{"compound": "a-In–Ga–Zn–O with cation ratio In:Ga:Zn = 1:1:4", "system": "O atom (bonded to 1 In, 1 Ga and 2 Zn; 3.05 Å from the defect) at interstitial H (charge -1; as H on metal; nearest metals Zn at 1.7 Å, Zn at 1.7 Å, In at 2.8 Å, Ga at 3.0 Å and Zn at 3.4 Å)", "method": "r2SCAN", "remark": "such values missed their lab check; a learned potential made the glass; usually not the lowest form at this charge", "C_Q (e²qQ/h) of ¹⁷O [MHz]": 1.90, "EFG tensor asymmetry": 0.53}
{"compound": "amorphous In-Ga-Zn oxide (In:Ga:Zn = 1:3:2)", "system": "O atom (bonded to 2 In and 2 Zn; 3.68 Å from the defect) at interstitial H (charge +1; as a hydroxyl; nearest metals Ga at 2.5 Å, Zn at 2.6 Å, Zn at 2.6 Å, Zn at 2.7 Å and Zn at 2.7 Å)", "method": "LAK on r²SCAN geometries", "remark": "such values missed their lab check; a learned potential made the glass", "C_Q (e²qQ/h) of ¹⁷O [MHz]": 2.41}
{"compound": "amorphous In-Ga-Zn oxide (In:Ga:Zn = 1:1:2)", "system": "O atom (bonded to 1 Ga and 3 Zn at 1.95 to 2.07 Å), defect-free, quenched sample 2", "method": "LAK on r²SCAN geometries", "remark": "such values missed their lab check; a learned potential made the glass; the sign means little, as η is near 1", "C_Q (e²qQ/h) of ¹⁷O [MHz]": 1.92}
{"compound": "low-density a-InGaZnO4 (ρ = 4.75 g/cm³)", "system": "O atom (bonded to 1 In, 1 Ga and 1 Zn; to 2 In, 1 Ga and 1 Zn without the defect; 2.98 Å from the defect) at an O vacancy (charge 0; the missing O was bonded to 1 In, 1 Ga and 2 Zn; nearest metals Zn at 2.1 Å, Ga at 2.2 Å, In at 2.3 Å, Zn at 2.4 Å and Zn at 3.0 Å)", "method": "r2SCAN", "remark": "such values missed their lab check; a learned potential made the glass; the sign means little, as η is near 1", "C_Q (e²qQ/h) of ¹⁷O [MHz]": 3.71, "EFG tensor asymmetry": 0.91}
{"compound": "a-In–Ga–Zn–O with cation ratio In:Ga:Zn = 1:2:1", "system": "O atom (bonded to 1 In, 2 Ga and 1 Zn; 3.10 Å from the defect) at an O vacancy holding one H (charge +1; as H on metal; the missing O was bonded to 1 In, 2 Ga and 1 Zn; nearest metals Ga at 1.8 Å, In at 2.0 Å, Ga at 2.5 Å, Zn at 2.6 Å and Ga at 3.7 Å)", "method": "r2SCAN", "remark": "such values missed their lab check; a learned potential made the glass", "C_Q (e²qQ/h) of ¹⁷O [MHz]": 1.95, "EFG tensor asymmetry": 0.59}
{"compound": "amorphous InZnO_x (In/Zn = 1/2)", "system": "O atom (bonded to 2 In and 2 Zn; 3.01 Å from the defect) at interstitial H (charge +1; as a hydroxyl; nearest metals Zn at 2.4 Å, Zn at 2.6 Å, Zn at 2.6 Å, Zn at 2.6 Å and Zn at 2.7 Å)", "method": "r2SCAN", "remark": "such values missed their lab check; a learned potential made the glass; the structure isn't a minimum in HSE06", "C_Q (e²qQ/h) of ¹⁷O [MHz]": -3.27, "EFG tensor asymmetry": 0.79}
{"compound": "amorphous InGaO_x (In/Ga = 1/1)", "system": "O atom (bonded to 2 In and 1 Ga at 1.93 to 2.13 Å), quenched structure 3, no defects", "method": "r2SCAN", "remark": "such values missed their lab check; a learned potential made the glass", "C_Q (e²qQ/h) of ¹⁷O [MHz]": 5.62, "EFG tensor asymmetry": 0.35}
{"compound": "amorphous In-Zn oxide (In:Zn = 1:3)", "system": "O atom (bonded to 1 In and 3 Zn; 3.59 Å from the defect) at an O vacancy (charge 0; the missing O was bonded to 1 In and 3 Zn; nearest metals Zn at 1.7 Å, Zn at 1.9 Å, In at 2.2 Å, Zn at 2.4 Å and Zn at 3.1 Å)", "method": "LAK on r²SCAN geometries", "remark": "such values missed their lab check; a learned potential made the glass; it may ionize in a larger cell", "C_Q (e²qQ/h) of ¹⁷O [MHz]": 2.00}
{"compound": "a-In–Ga–Zn–O with cation ratio In:Ga:Zn = 4:2:3", "system": "O atom (bonded to 2 In and 1 Ga; 3.10 Å from the defect) at an O vacancy holding two H (charge +2; as one H on metal and a hydroxyl; the missing O was bonded to 1 In, 1 Ga and 2 Zn; nearest metals Ga at 1.8 Å, Zn at 2.1 Å, In at 2.5 Å, Zn at 2.9 Å and Zn at 3.5 Å)", "method": "LAK on r²SCAN geometries", "remark": "such values missed their lab check; a learned potential made the glass", "C_Q (e²qQ/h) of ¹⁷O [MHz]": 3.70}
{"compound": "amorphous GaZnO_x (Ga/Zn = 2/1)", "system": "O atom (bonded to 3 Ga; 3.23 Å from the defect) at interstitial H (charge -1; as H on metal; nearest metals Ga at 1.6 Å, Zn at 1.8 Å, Ga at 2.9 Å, Ga at 3.2 Å and Zn at 3.2 Å)", "method": "LAK on r²SCAN geometries", "remark": "such values missed their lab check; a learned potential made the glass; usually not the lowest form at this charge; includes a lasting rearrangement of the glass", "C_Q (e²qQ/h) of ¹⁷O [MHz]": 5.45}
{"compound": "a-In–Ga–Zn–O with cation ratio In:Ga:Zn = 1:3:6", "system": "O atom (bonded to 1 Ga and 3 Zn at 1.87 to 2.25 Å), quenched structure 2, no defects", "method": "r²SCAN with semicore states", "remark": "such values missed their lab check; a learned potential made the glass", "C_Q (e²qQ/h) of ¹⁷O [MHz]": 3.43}
{"compound": "amorphous InGaO_x (In/Ga = 3/1)", "system": "O atom (bonded to 1 In and 2 Ga; 2.29 Å from the defect) at interstitial H (charge -1; as H on metal; nearest metals In at 1.8 Å, In at 1.9 Å, Ga at 2.8 Å, Ga at 3.0 Å and Ga at 3.7 Å)", "method": "LAK on r²SCAN geometries", "remark": "such values missed their lab check; a learned potential made the glass; usually not the lowest form at this charge", "C_Q (e²qQ/h) of ¹⁷O [MHz]": -5.43}
{"compound": "a-In–Ga–Zn–O with cation ratio In:Ga:Zn = 3:1:2", "system": "O atom (bonded to 3 In and 1 Zn; 2.86 Å from the defect) at interstitial H (charge -1; as H on metal; nearest metals Ga at 1.8 Å, In at 1.8 Å, Zn at 2.9 Å, In at 3.0 Å and In at 3.3 Å)", "method": "HSE06 on r²SCAN geometries", "remark": "such values missed their lab check; a learned potential made the glass; usually not the lowest form at this charge", "C_Q (e²qQ/h) of ¹⁷O [MHz]": 1.54}
{"compound": "a-In–Ga–Zn–O with cation ratio In:Ga:Zn = 2:3:1", "system": "O atom (bonded to 3 In; 3.55 Å from the defect) at an O vacancy (charge 0; the missing O was bonded to 1 In and 3 Ga; nearest metals In at 1.8 Å, Ga at 2.0 Å, Ga at 2.3 Å, Ga at 2.3 Å and Zn at 3.5 Å)", "method": "HSE06 on r²SCAN geometries", "remark": "such values missed their lab check; a learned potential made the glass", "C_Q (e²qQ/h) of ¹⁷O [MHz]": 5.50}
{"compound": "Ga2O3 with an amorphous structure", "system": "O atom (bonded to 3 Ga; 3.72 Å from the defect) at interstitial H (charge -1; as H on metal; nearest metals Ga at 1.5 Å, Ga at 2.9 Å, Ga at 2.9 Å, Ga at 3.0 Å and Ga at 3.0 Å)", "method": "HSE06 on r²SCAN geometries", "remark": "such values missed their lab check; a learned potential made the glass; usually not the lowest form at this charge; includes a lasting rearrangement of the glass", "C_Q (e²qQ/h) of ¹⁷O [MHz]": 4.97}
{"compound": "amorphous In-Ga-Zn oxide (In:Ga:Zn = 5:1:3)", "system": "O atom (bonded to 3 In; 2.69 Å from the defect) at an O vacancy (charge +2; the missing O was bonded to 4 In; nearest metals In at 2.1 Å, In at 2.4 Å, In at 2.5 Å, In at 2.6 Å and Zn at 3.7 Å)", "method": "r2SCAN", "remark": "such values missed their lab check; a learned potential made the glass", "C_Q (e²qQ/h) of ¹⁷O [MHz]": 5.04, "EFG tensor asymmetry": 0.35}
{"compound": "amorphous Ga-Zn oxide (Ga:Zn = 1:5)", "system": "O atom (bonded to 1 Ga and 2 Zn; 3.26 Å from the defect) at an O vacancy (charge 0; the missing O was bonded to 4 Zn; nearest metals Zn at 1.4 Å, Zn at 1.9 Å, Zn at 1.9 Å, Ga at 3.3 Å and Zn at 3.5 Å)", "method": "HSE06 on r²SCAN geometries", "remark": "such values missed their lab check; a learned potential made the glass", "C_Q (e²qQ/h) of ¹⁷O [MHz]": 5.30}
{"compound": "a-In–Ga–Zn–O with cation ratio In:Ga:Zn = 2:2:1", "system": "O atom (bonded to 1 In, 1 Ga and 1 Zn; 2.87 Å from the defect) at interstitial H (charge -1; as H on metal; nearest metals In at 1.7 Å, Ga at 2.5 Å, Ga at 2.6 Å, Zn at 3.2 Å and Ga at 3.3 Å)", "method": "HSE06 on r²SCAN geometries", "remark": "such values missed their lab check; a learned potential made the glass; usually not the lowest form at this charge; includes a lasting rearrangement of the glass; the sign means little, as η is near 1", "C_Q (e²qQ/h) of ¹⁷O [MHz]": 3.36}
{"compound": "amorphous GaZnO_x (Ga/Zn = 1/2)", "system": "O atom (bonded to 2 Ga and 1 Zn; 3.39 Å from the defect) at an O vacancy holding one H (charge -1; as H on metal; the missing O was bonded to 2 Ga and 1 Zn; nearest metals Ga at 1.6 Å, Ga at 1.7 Å, Zn at 2.1 Å, Zn at 2.6 Å and Zn at 3.5 Å)", "method": "LAK on r²SCAN geometries", "remark": "such values missed their lab check; a learned potential made the glass; metals trap two of the electrons, and in HSE06 such forms are almost never as stable as charge +1", "C_Q (e²qQ/h) of ¹⁷O [MHz]": 4.99}
{"compound": "amorphous In-Ga-Zn oxide (In:Ga:Zn = 2:1:1)", "system": "O atom (bonded to 2 In and 1 Ga; 3.18 Å from the defect) at an O vacancy holding one H (charge +1; as H on metal; the missing O was bonded to 2 In and 2 Zn; nearest metals Zn at 1.8 Å, Zn at 2.0 Å, In at 2.3 Å, In at 2.6 Å and Ga at 3.4 Å)", "method": "r2SCAN", "remark": "such values missed their lab check; a learned potential made the glass", "C_Q (e²qQ/h) of ¹⁷O [MHz]": 5.48, "EFG tensor asymmetry": 0.09}
{"compound": "amorphous In-Ga-Zn oxide (In:Ga:Zn = 5:1:6)", "system": "O atom (bonded to 1 In and 3 Zn; 3.19 Å from the defect) at interstitial H (charge +1; as a hydroxyl; nearest metals Zn at 2.6 Å, Zn at 2.6 Å, In at 2.6 Å, Zn at 2.8 Å and Zn at 2.8 Å)", "method": "r2SCAN", "remark": "such values missed their lab check; a learned potential made the glass; includes a lasting rearrangement of the glass", "C_Q (e²qQ/h) of ¹⁷O [MHz]": 3.54, "EFG tensor asymmetry": 0.31}
{"compound": "In2O3 with an amorphous structure", "system": "O atom (bonded to 4 In; 2.92 Å from the defect) at an O vacancy holding one H (charge +1; as H on metal; the missing O was bonded to 3 In; nearest metals In at 1.9 Å, In at 2.0 Å, In at 2.9 Å, In at 3.6 Å and In at 3.7 Å)", "method": "LAK on r²SCAN geometries", "remark": "such values missed their lab check; a learned potential made the glass", "C_Q (e²qQ/h) of ¹⁷O [MHz]": -2.83}
{"compound": "a-In–Ga–Zn–O with cation ratio In:Ga:Zn = 3:1:1", "system": "O atom (bonded to 4 In at 2.14 to 2.28 Å), quenched structure 2, no defects", "method": "r²SCAN with semicore states", "remark": "such values missed their lab check; a learned potential made the glass", "C_Q (e²qQ/h) of ¹⁷O [MHz]": 2.21}
{"compound": "amorphous InZnO_x (In/Zn = 5/1)", "system": "O atom (bonded to 3 In and 1 Zn at 2.07 to 2.19 Å), quenched structure 2, no defects", "method": "LAK on r²SCAN geometries", "remark": "such values missed their lab check; a learned potential made the glass", "C_Q (e²qQ/h) of ¹⁷O [MHz]": -3.43}